[PET-OMat-S (machine-learned potential)] W3Ag [Pm-3m, cubic]: atomic volume = 16.2 Å3/atom
[DFT-LDA] β-Ag2Te, (010) facet, 8.8 Å film: DOS near EF (about ±0.2 eV) = 0.097 states/eV per atom
[PBE+D3(BJ)] Bi2TeSe [P3m1], I substituting for Se (site 1 of 3), 1 in 9: unit cell dimension a = 4.360 angstrom, lattice parameter c = 23.23 angstrom, average distance from the dopant site to its 3 nearest neighbors = 3.228 angstrom, ΔV_atom/V_atom = 2.308 %
[HSE06@PBE] LuNbO4 [P2/c, monoclinic], (001) facet, 10.4 Å film: calculated Eg^dir = 5.441 eV
[DFT (PBEsol)] ordered CdS0.5Se0.5 [P3m1, trigonal]: calculated bandgap = 0.54 eV
[DFT (PBEsol)] GeSb2Te4, neutral antisite tellurium on the antimony sublattice (TeSb) (site 2 of 2) in a sheet, 28-atom cell, from the pure elements (remark: doubtful: it includes the strain energy of another functional's geometry): energy of formation = 0.84 eV
[vdW-DF-cx] 2H-SnS2 [P-3m1], sheet, 3 layers: calculated bandgap = 1.39 eV; vs measured: SnS2 (P-3m1): band gap 2.27 eV (monolayer)
[DFT (PBEsol)] ThCr2Si2-type SrCo2P2 [I4/mmm, tetragonal], (101) facet, 7.1 Å film: work function φ = 4.22 eV
[PBE+D3(BJ)] ordered WSe0.75Te1.25 [Pm, monoclinic], antimony at the tellurium position (SbTe) (site 4 of 5), 10% Sb: DOS near EF (about ±0.4 eV) = 0.333 states/eV per atom
[r2SCAN meta-GGA] CuGaTe2 [R3m, rhombohedral], lead at the copper position (PbCu), 1 in 7: energy of substitution = 1.09 eV
[PET-OMAD-S (machine-learned potential)] W2CO [P3m1, trigonal], (11-20) facet, 7.3 Å film: γ_surf = 0.94 J/m^2
[DFT (PBEsol)] PbRuO4 [P-421m], (100) surface, 4.7 Å film: mean nearest-neighbour (NN) spacing = 1.876 angstrom, slab thickness between the outermost nuclei = 4.539 angstrom, min. internuclear distance = 1.691 angstrom
[DFT (PBE)] hexagonal-diamond Ge [P63/mmc, hexagonal], (0001) facet, 10.0 Å film, hydrogen-capped: surface energy referenced to the bulk and molecular H2 = 0.289 J/m^2
[r2SCAN meta-GGA] MoSeTe [R3m, rhombohedral], two-dimensional structure, 2 layers (remark: doubtful): electron affinity (EA) = 3.41 eV
[DFT (PBE)] V2O5 [Pnma, orthorhombic]: calculated maximum bandgap in the neighbourhood of the Fermi energy = 1.667 eV, calculated HOMO-LUMO gap = 1.667 eV; vs measured: V2O5 (Pmmn): band gap 2.2 eV
[DFT (PBEsol)] Pb3CdSn2Te3Se3 [Amm2, orthorhombic] (remark: doubtful: the cell and its end members may not have kept one structure): Pb3CdSn2Te6–Pb3CdSn2Se6 mixing energy (Cmmm endmembers as reference) = 23.00 meV per atom
[SCAN] wurtzite MgTe, (10-10) facet, 4.0 Å film (remark: doubtful: it includes the strain energy of another functional's geometry): γ_surf = 0.31 J/m^2
[HSE06 hybrid DFT] B1 PbTe, antimony at the lead position (SbPb), 12.5% Sb: calculated maximum bandgap in the neighbourhood of the Fermi energy = 0.492 eV, calculated HOMO-LUMO gap = 0.000 eV; vs measured: undoped PbTe (cubic, Fm-3m): band gap 0.31 eV (298 K)
[DFT (PBE)] HfSnS4 [Imma, orthorhombic]: ρ = 4.885 g/cm3, mean nearest-neighbour (NN) spacing = 2.569 angstrom, unit cell dimension a = 7.338 angstrom, unit-cell parameter b = 7.423 angstrom, lattice parameter c = 10.62 angstrom, avg. distance from Hf to its 6 NNs = 2.573 angstrom
[DFT (PBE)] ordered In0.5Al1.5O3 [R3, rhombohedral]: elastic stiffness constant C13 = 99.79 GPa, elastic stiffness constant C33 = 341.3 GPa, elastic stiffness constant C44 = 95.07 GPa
[DFT (PBEsol)] MgZnGe2O6 [R3, rhombohedral]: ε(0) = 13.0
[DFT (PBEsol)] Li2TaNbO6 [R3, rhombohedral], molybdenum at the niobium position (MoNb), 1 in 4: energy of substitution = 3.28 eV
[AM05] ordered Ga0.5In0.5N [P3m1, trigonal], silicon at the indium position (SiIn), 1 in 9 (remark: doubtful: it includes the strain energy of another functional's geometry): energy of substitution = -2.49 eV
[MEAM (force field)] L12 Ni3Mn [Pm-3m], (111) surface, 6.1 Å film: γ_surf = 1.56 J/m^2
[MEAM (force field)] w-AlN, (10-10) facet, 8.1 Å film: γ_surf = 1.61 J/m^2
[DFT-LDA] AlVSe4 [P2/m, monoclinic], two-dimensional structure, 1 layer (remark: doubtful): work function φ = 5.63 eV
[HSE06 hybrid DFT] Al3PAs2 [Imm2]: calculated maximum bandgap in the neighbourhood of the Fermi energy = 2.172 eV, calculated HOMO-LUMO gap = 2.172 eV
[WC] NbP [I41md], (110) surface, 3.5 Å film: work function φ = 4.34 eV
[DFT (PBE)] Ba4F4ICl3 [I4mm, tetragonal]: calculated bandgap = 4.72 eV
[DFT (PBEsol)] BaCaAl4Ga4 [Cmmm] (remark: doubtful: it includes the strain energy of another functional's geometry): BaCaAl8–BaCaGa8 mixing energy (Cmmm endmembers as reference) = -56.58 meV per atom
[PBE+D3(BJ)] CsK3Ag2Bi2 [Pm, monoclinic]: electron effective mass m* = 0.18 mₑ
[DFT (PBE)] chalcopyrite CuAlS2, (110) facet, 5.7 Å film: electron affinity (EA) = 4.57 eV